Calculations on MoO2Cl2 adsorbed on a full inhibitor layer of acetic acid (bound by AcOH → C2H3O2* + ½ H2; 6.7 per nm²) on clean Cu(111) surface (slab cell with a surface area of 1.48 nm²) with r²SCAN+rVV10 yield a d_min(O_molecule–H_inhibitor) of 2.44 Å, a height of the precursor Mo atom above the topmost heavy atom of the undisturbed layer of 3.1 Å and a Bader charge of the adsorbate of -0.33 e.
With LAK with a full core hole on r²SCAN geometries, we obtain for an O atom (neighbours Ga at 1.85 Å (which has 4 O), Ga at 1.95 Å (5 O), Ga at 2.14 Å (6 O), In at 2.17 Å (6 O)) in amorphous-phase InGaZnO4 (defect-free, melt-quenched sample 5, broadened by 1 eV, energy scale aligned to the experimental peak of ZnO) (remark: such values missed their lab check; a learned potential made the glass) an oxygen K-edge XAS onset (0.25 Mb cross-section threshold) of 532.94 eV, an O K-edge XAS centroid (528–548 eV) of 539.02 eV, a position of the 1st of 3 absorption peaks at the O K edge of 534.5 eV, an energy position of oxygen K-edge XANES peak 2 of 3 of 536.1 eV and a position of the 3rd of 3 oxygen K-edge X-ray absorption peaks of 538.9 eV.
Calculations on gaseous HfCl3(OEt)⁻ (doublet, anion of: trichloro(ethoxo)hafnium) with ωB97X-D3(BJ) yield a maximum bond angle θ(Cl-Hf-O) of 146 degrees.
Calculations on SiH2CH3* dissociation into CH3* and SiH2* on Mo(110) with harmonic transition-state theory on optB88-vdW//rev-vdW-DF2 (remark: the same calculation in rev-vdW-DF2 missed its lab check on barriers) yield a decadic logarithm of the forward rate coefficient in s⁻¹ at 200 °C of 0.9, a decadic logarithm of the forward rate coefficient in s⁻¹ at 300 °C of 2.8, a decadic logarithm of the forward rate coefficient in s⁻¹ at 400 °C of 4.1 and a common logarithm of the rate constant of the back reaction in s⁻¹ per site, at 300 °C and unit coverages of 2.9.
With optB88-vdW//r²SCAN+rVV10, we obtain for the reaction O-H* + MoCl5 → O-MoCl4* + HCl at a full inhibitor layer of benzotriazole (bound by benzotriazole + OH* → C6H4N3* + H2O; 2.1 per nm²) on amorphous SiO2 with 4.1 OH per nm² (1.45 nm² cell) (remark: not checked against measurements; one patch of a glass that a learned potential made; the slab has a lower form) a transition-state energy relative to the separated reactants of -0.13 eV, an energy barrier with respect to the adsorbed state of 0.93 eV, an ETS(inhibited) − ETS(uninhibited), each at its best site of 0.49 eV, an energy of the adsorbed products relative to the separated reactants of -0.36 eV and a ΔE, separated reactants → separated products of -0.32 eV.
Calculations on Ge incorporated on the Si sublattice in TiSi2 (titanium disilicide) in Fddd (a < b < c) with r2SCAN meta-GGA (remark: not checked against measurements) yield an E_f − E_f,min for Ge sites, Ti-rich limit bounded by zero native defect formation energy of 0.00 eV, an E_f − E_f,min for Ge sites, Si-rich limit bounded by zero native defect formation energy of 0.02 eV and a formation energy relative to the most stable Ge site, at the midpoint of the chemical potential range of 0.00 eV.
With rev-vdW-DF2, we obtain for AlCl2I(ads) on Al3Ti(110) with Al termination (remark: this method missed its lab check) an adsorption energy (negative values indicate binding) of -2.20 eV and a formation energy ΔEf with respect to solid aluminum and gaseous HCl, HI and H2 of -5.10 eV.
Calculations on the reaction CH3CCHC(CH3)O* → CH3C(CH)O* + CH3C* on Al/Co-terminated CoAl(110) with rev-vdW-DF2 (remark: not checked against measurements) yield a reaction energy with each species adsorbed separately of -0.56 eV.
Calculations on N on O's site next to N on O's site in anatase TiO2 in I41/amd (in its lowest form at each charge) with HSE06 hybrid DFT (remark: an unsure charge correction; the pair may not be bound; its two charges lie on unlike sites or axes; not checked against measurements) yield a Fermi level above EV at which the stable charge state changes between +2 and -2, for a hydrostatic volume change of +1.5% of 3.025 eV, an ε(+2/-2) − E_VBM at +2% biaxial (001) strain of 2.955 eV and a (+2/-2) charge transition level above the VBM at +1% strain under uniaxial stress along [100], most favorable defect orientation of 3.002 eV.
With r2SCAN meta-GGA, we obtain for diffusion of interstitial Au in TaC (tantalum monocarbide) in Fm-3m (remark: not checked against measurements) a migration barrier in all three dimensions of 3.38 eV, an E_sol of Au at the highest saddle point (μ_Au = E_bulk) of 13.70 eV, a relative energy of the true interstitial configuration, referenced to the most stable configuration with the atom on a host site of 1.49 eV and an Em for the direct interstitial mechanism, solute never residing on a host site of 1.89 eV.
With rev-vdW-DF2//r²SCAN+rVV10, we obtain for tricarbonyl(trimethylenemethane)ruthenium adsorbed on a full inhibitor layer of butylphosphonic acid (bound by BuPO3H2 + H* → PC4H10O3* + H2; 5.1 per nm²), less one molecule per cell, on Si(100)-(2×1), with one H on each dimer atom (1.18 nm² cell) (remark: not checked against measurements) a molecular adsorption energy (negative if bound) of -0.50 eV.
With harmonic transition-state theory on RPBE//rev-vdW-DF2, we obtain for the reaction SiI2N(C(CH3)(NCH(CH3)2))(CH(CH3)2)* → iPr-amd* + SiI2* on Si-terminated CoSi2(111) (iPr-amd: N,N'-diisopropylacetamidinate) a decadic logarithm of the forward rate coefficient in s⁻¹ at 200 °C of 2.5, a decadic logarithm of the forward rate coefficient in s⁻¹ at 300 °C of 4.3, a decadic logarithm of the forward rate coefficient in s⁻¹ at 400 °C of 5.6 and a common logarithm of the rate constant of the back reaction in s⁻¹ per site, at 300 °C and unit coverages of 2.0.
With r2SCAN meta-GGA, we obtain for Mn_Ir at the Σ3 (111)[1-10] STGB in CsCl-type IrAl (one impurity atom per 0.62 nm²) (remark: not checked against measurements) an E_seg at the most stable segregation site, relative to a substitutional site in bulk IrAl (negative if bound) of 0.05 eV.
Calculations on CH2C(O)CHC(CH2)O adsorbed on Rh(111) precovered with 3.0 I per nm² (1.01 nm² cell) with rev-vdW-DF2 yield a smallest bond length between C of the adsorbate and Rh of the surface of 2.12 Å, a smallest bond length between O of the adsorbate and Rh of the surface of 2.08 Å, a maximum C-C bond length within the adsorbate of 1.47 Å and a maximum C–O bond distance in the adsorbate of 1.32 Å.
Calculations on interstitial P in zinc-blende GaAs in F-43m (charge +1, no free-carrier scattering) with PBEsol (partly with r²SCAN force constants) + T-matrix and Boltzmann transport (remark: the same calculation in r2SCAN missed its lab check on dopants that give free carriers; the defect's scattering is probably a little low; from a small supercell, whose images affect the defect strongly) yield a lattice thermal conductivity (LTC) with 1 × 10^17 defects/cm^3 at T = 300 K of 35.8 W/m-K, a phononic thermal conductivity at 300 K with 1 × 10¹⁸ defects per cubic centimeter of 34.4 W/m-K, a lattice thermal conductivity (LTC) with 1 × 10^19 defects/cm^3 at T = 300 K of 27.3 W/m-K, a kph (300 K, defect conc. 1e20 cm⁻³) of 13.9 W/m-K and a phononic thermal conductivity at 300 K with 1 × 10²¹ defects per cubic centimetre of 4.90 W/m-K.
With r²SCAN ΔSCF on HSE06 geometries, we obtain for a Si atom (bonded to 3 O at 1.62 to 1.67 Å and 1 Si at 2.35 Å; 1.4 Å from the defect's centre; 3.1 Å into the amorphous SiO2 from the interface) at an O vacancy (charge 0; 4.0 Å into the amorphous SiO2 from the interface) in a stack of SiO2 on Si3N4 (remark: atoms' shifts narrowly missed their lab check; one small model of the interface; the frozen core made Si's shifts 12% too large in test molecules) a XPS binding-energy shift of Si 2p from the same atom's defect-free value of -0.61 eV.
With HSE06 + transition-state theory with r²SCAN prefactors, we obtain for an O vacancy in amorphous In-Ga-Zn oxide (In:Ga:Zn = 1:3:2) (168-atom sample no. 7) (remark: a learned potential made the glass; not checked against measurements) a log10 D_eff [cm²/s] (T = 100 °C, EF = CBM, trapping at q = 0) of -32.1, a log10 D_eff [cm²/s] (T = 200 °C, EF = CBM, trapping at q = 0) of -25.4, a log10 D_eff [cm²/s] (T = 300 °C, EF = CBM, trapping at q = 0) of -21.0 and a log10 D_eff [cm²/s] (T = 400 °C, EF = CBM, trapping at q = 0) of -17.9.
Calculations on the aqueous conversion of [Co(SO4)2(H2O)4]²⁻ (octahedral, quartet, ligand bound by 2 sulfuryl O) to [Co(SO4)2(H2O)3]²⁻ (square pyramidal, quartet, ligand bound by 2 sulfuryl O) (balanced by liquid water; ligand, in any protonation state: sulfate) with PBE0-D3(BJ)/SMD//B3LYP-D4 with no outer waters (remark: not checked against measurements) yield a standard Gibbs free energy change at 25 °C of 14.3 kJ/mol.
Calculations on Pd substituting for W in free-standing monolayer 2H-WS2 with r²SCAN+rVV10 (remark: a lower bound, as the guest's own compounds aren't counted; not checked against measurements) yield a formation energy of the neutral defect under W-rich conditions, with μ_Pd referenced to fcc Pd of 4.93 eV and a formation energy of the neutral defect under S-rich conditions, with μ_Pd referenced to fcc Pd of 2.38 eV.
With r²SCAN+rVV10, we obtain for a free-standing (011) film of 8 cation layers cut from polar orthorhombic (Pca21) HfO2 (polar axis c, with 2 × (OH⁻ added on the positive face and H⁺ added on the negative face) per 37 Å² cell) (remark: not checked against measurements; it may have no barrier to the lower form; only metastable) a bulk-referenced out-of-plane strain between cation planes 1 and 2 (labeled from the face with positive bound polarization charge) of -15.4 %, a bulk-referenced out-of-plane strain between cation planes 2 and 3 (labeled from the face with positive bound polarization charge) of 3.6 %, a bulk-referenced out-of-plane strain between cation planes 3 and 4 (labeled from the face with positive bound polarization charge) of -4.7 %, a bulk-referenced out-of-plane strain between cation planes 4 and 5 (labeled from the face with positive bound polarization charge) of -4.3 %, a bulk-referenced out-of-plane strain between cation planes 5 and 6 (labeled from the face with positive bound polarization charge) of -3.3 % and a bulk-referenced out-of-plane strain between cation planes 6 and 7 (labeled from the face with positive bound polarization charge) of 1.0 %.
With scalar-relativistic r²SCAN, we obtain for an isolated pair of neutral Cr and Kr atoms (lowest electronic state found, positive if the Kr end is positive) a net electric dipole at a pair distance of 2 Å of 3.65 D, a net electric dipole at a pair distance of 2.2 Å of 3.28 D, a net electric dipole at a pair distance of 2.4 Å of 2.80 D, a net electric dipole at a pair distance of 2.6 Å of 2.29 D, a net electric dipole at a pair distance of 2.8 Å of 1.79 D and a net electric dipole at a pair distance of 3 Å of 1.36 D.
With HSE06 hybrid DFT, we obtain for interstitial Li in GeSi3 in P-4m2 (ordered alloy) (remark: a lower state may be missing; this method missed its lab check) a most positive stable charge state of 1 e and a lowest stable defect charge state of 0.00 e.
With r2SCAN meta-GGA, we obtain for the (021) twin boundary in monoclinic ZrO2 (remark: from thin grains and few k-points, so it can be tenths of an eV off; the two grains' band edges are offset, which narrows the gap; a lower structure may exist; may depend on the cell's size) a highest occupied level minus bulk valence band maximum of -0.10 eV and a lowest unoccupied state energy referenced to the bulk conduction-band minimum of 0.00 eV.
With r2SCAN meta-GGA, we obtain for interstitial C at the metastable form of the coincidence interface of Al-terminated θ-CuAl2(001) with N-terminated WC-type TaN(0001) (Γ = 1/1.08 atoms/nm², 3:15 interface supercell, twisted by 15°, TaN lattice strained 0.1% and -3.7%) (remark: not checked against measurements; an idealized interface, with no sites tried inside the TaN; the clean interface may be only metastable; a lower structure may exist) an interstitial segregation energy from bulk CuAl2 at the lowest-energy segregation site (negative if exothermic) of -0.43 eV.